Simulation summary

## MgAgCu2 (I4/mmm)
LDA results
N(E) within ~0.2 eV of EF: 0.299 states/eV per atom
average Fermi velocity: 11.40 10⁵ m/s

## ZrCoGe (Pnma), (001) surface, 3.6 Å thick film
LDA results
N(E) within ~0.2 eV of EF: 1.142 states/eV per atom

## Pu2Rh2In (P4/mbm), (100) surface, 7.4 Å thick film
LDA results
N(E) within ~0.2 eV of EF: 3.228 states/eV per atom
spin polarisation in the vicinity of the Fermi level: 81.28 %
largest local spin magnetic moment μ_spin: 4.841 μB

## Ta5Mo4Pt (P4/mmm), (101) surface, 6.3 Å thick film
GGA-PBEsol results
remark: doubtful
N(E) within ~0.2 eV of EF: 0.913 states/eV per atom

## VCr7 (I4/mmm), (100) surface, 6.0 Å thick film
GGA-PBEsol results
N(E) within ~0.2 eV of EF: 1.186 states/eV per atom

## SrPtAuSn2 (P4/nmm), (100) surface, 4.7 Å thick film
HSE06 results
N(E) within ~0.2 eV of EF: 0.415 states/eV per atom

## Au2SnSb2 (R-3m), (10-11) surface, 10.6 Å thick film
r²SCAN results
N(E) within ~0.2 eV of EF: 0.418 states/eV per atom

## GaB2As2Sb (Imm2), (100) surface, 5.3 Å film
r2SCAN+SOC results
N(E) within ~0.2 eV of EF: 0.088 states/eV per atom

## Sc2Ge (P4/nmm), (001) surface, 7.4 Å thick film
HSE03 results
N(E) within ~0.2 eV of EF: 0.229 states/eV per atom

## Ta5W (P4/mmm), (110) surface, 9.2 Å thick film
vdW-DF3-opt1 results
remark: doubtful
N(E) within ~0.2 eV of EF: 1.027 states/eV per atom

## Ti2WCu (P4/mmm)
TASK results
N(E) within ~0.2 eV of EF: 0.863 states/eV per atom
average Fermi velocity: 3.741 10⁵ m/s

## NiAu2In, thin (100)-oriented layer, t_film ≈ 8 Å, surface ∥ parent {110}_tet, Al replacing the outermost In
HSE06 results
remark: doubtful
N(E) within ~0.2 eV of EF: 0.261 states/eV per atom

## Ti3Te4, thin (110)-oriented layer, thickness of about 7 Å, with substitution of the outermost Te by S
GGA-PBEsol results
N(E) within ~0.2 eV of EF: 0.902 states/eV per atom
spin polarisation in the vicinity of the Fermi level: 9.60 %
largest local spin magnetic moment μ_spin: 0.312 μB

## Au4Ag3Sn2 (C2/m), (100) surface, 17.5 Å film
HSE06 results
N(E) within ~0.2 eV of EF: 0.274 states/eV per atom

## CoPt5, (110) film, about 8 Å thick ({100} on the underlying cubic axes), with Ni for the outermost Co
GGA-PBEsol results
N(E) within ~0.2 eV of EF: 1.462 states/eV per atom
spin polarisation in the vicinity of the Fermi level: -13.80 %
largest local spin magnetic moment μ_spin: 2.063 μB

## LiSnS2 (R-3m)
optPBE-vdW results
N(E) within ~0.2 eV of EF: 0.369 states/eV per atom
average Fermi velocity: 4.813 10⁵ m/s